crystal  space group  functional  surface sulfur vacancy formation energy [eV]
orthorhombic PdS2  Pbca  r²SCAN+rVV10  2.17